DFT results

With DFT-r2SCAN, we obtain for EuTa2S6 (I4/mmm) an energy of formation of -1.2 eV/atom.

With DFT-r2SCAN, we obtain for Fe$_4$Ir$_6$Sn$_8$Ta$_7$Ti (No. 160) a shear modulus of 82 GPa and a Young's modulus of 213 GPa.

With DFT-PBEsol, we obtain for BaO$_3$Ta (No. 221) a shear modulus of 98 GPa and a Young's modulus of 253 GPa.

Calculations on CaCoN$_2$Sr (No. 12) with DFT-r2SCAN (remark: with a gain too small to trust) yield a period of the spin spiral of 12 Å, an angle from collinear of the spiral's nearest spins that turn of 74 ° and a twist of the spin spiral of 297 ° per nm.

Calculations on Ba$_2$CrN$_4$Sc (No. 2) with DFT-r2SCAN yield a volume of 17 Å³/atom.

Calculations on In6IrO12 (R-3) with DFT-r2SCAN yield a gain of a spin spiral over the lowest collinear order of 0.0 meV per magnetic atom, a twist of the spin spiral of 0 ° per nm, an angle from collinear of the spiral's nearest spins that turn of 0.00 ° and a share of a twist's cost that competing couplings take away of 70 %.

With DFT-r2SCAN, we obtain for Sr3ZrO5 (C2/m) a net moment of 0.0 μB/atom.

With DFT-r2SCAN, we obtain for Co$_2$CuY (No. 166) an energy of formation of -0.1 eV/atom.

Calculations on Ag$_3$GaSe$_4$Sr (No. 62) with DFT-r2SCAN yield a net moment of 0.0 μB/atom.

With r2SCAN+rVV10, we obtain for Au$_2$MoS$_4$ (No. 12) a volume of 20 Å³/atom.

With DFT-r2SCAN, we obtain for Gd2UO6 (Immm) a volume of 13 Å³/atom.

Calculations on As$_5$LaW$_2$ (No. 123) with r2SCAN+rVV10 yield a density of 9.64 g/cm³, an energy above competing phases of 267 meV/atom, a cohesive energy of 4.81 eV/atom and a states at Fermi level of 0.61 per eV per atom.

With DFT-r2SCAN, we obtain for a (20-25)-oriented CoMn$_3$Ta$_2$ surface (No. 166) a work function of 4.0 eV.

With DFT-r2SCAN, we obtain for Os12Ir5B17 (P-6m2) a bulk modulus of 360 GPa.

With DFT-r2SCAN, we obtain for AgCrGe$_2$ (No. 57) (remark: the magnetic order is undecided) a net moment of 0.0 μB/atom.

Calculations on P$_4$ScY$_3$ (No. 166) with DFT-r2SCAN yield a shear modulus of 65 GPa and a Young's modulus of 157 GPa.

Calculations on In$_4$SnTi$_2$ (No. 127) with DFT-r2SCAN yield a net moment of 0.0 μB/atom.

With r2SCAN+U, we obtain for MgMn$_3$O$_4$ (No. 215) an energy of formation of -2.2 eV/atom.

With DFT-r2SCAN, we obtain for a (111)-oriented CuFe$_2$Ni surface (No. 123) a work function of 4.9 eV.

With r2SCAN+rVV10, we obtain for CoNiS$_4$Sn (No. 74) a volume of 18 Å³/atom.

With DFT-r2SCAN, we obtain for the (0001) surface of MgBe2P2 (P-3m1) a surface energy of 0.6 J/m2.

Calculations on B$_3$Ba$_2$ClO$_9$Sr$_3$ (No. 20) with DD-RSH-CAM with spin-orbit coupling yield a calculated excess of the least direct gap over the band gap by DD-RSH-CAM of 0.10 eV.

Calculations on GaNaS$_2$ (No. 122) with r2SCANh yield a net moment of 0.0 μB/atom.

With DFT-r2SCAN, we obtain for Y2Ti3B2 (P63/mmc) a volume of 17 Å³/atom.

With DFT-r2SCAN, we obtain for W2NiCu (P-3) a density of 15.12 g/cm³, an energy above competing phases of 65 meV/atom, a cohesive energy of 6.08 eV/atom and a states at Fermi level of 0.51 per eV per atom.

With r2SCAN+rVV10, we obtain for K3SmSb2 (Ibam) a volume of 43 Å³/atom.

With DFT-r2SCAN, we obtain for ZrNiAg2 (Pmmm) a net moment of 0.0 μB/atom.

Calculations on Cu$_5$O$_4$Sc (No. 14) with DFT-r2SCAN yield a density of 5.80 g/cm³, an energy above competing phases of 75 meV/atom and a cohesive energy of 4.76 eV/atom.

With DFT-r2SCAN, we obtain for Al$_3$Ga$_4$H$_4$K$_8$MnO$_{20}$ (No. 1) a volume of 15 Å³/atom.

Calculations on C$_2$Mn$_2$Nb (No. 166) with DFT-r2SCAN yield a density of 6.92 g/cm³, an energy above competing phases of 71 meV/atom, a cohesive energy of 5.86 eV/atom and a states at Fermi level of 0.25 per eV per atom.

Calculations on Al$_2$LuO$_6$Sc (No. 26) with DFT-r2SCAN yield a volume of 10 Å³/atom.

With r2SCAN+rVV10, we obtain for Ga$_2$S$_5$Si (No. 122) a density of 3.22 g/cm³, an energy above competing phases of 18 meV/atom and a cohesive energy of 4.06 eV/atom.